formula	symmetry	system	theory	result
Fe4Pd4Ni	I4/mmm	-	EAM (force field)	elastic modulus C44 81.69 GPa; Poisson's ratio (Voigt–Reuss–Hill average) 0.365; longitudinal sound speed in the polycrystalline material 4.867 km s⁻¹; shear sound speed (polycrystalline) 2.244 km s⁻¹; Debye temperature (elastic) 319.3 K
cubic MgMnNb6	Pm-3, no. 200	-1.6% uniaxial strain along [111]	r2SCAN	calculated electronic band gap 0.0 eV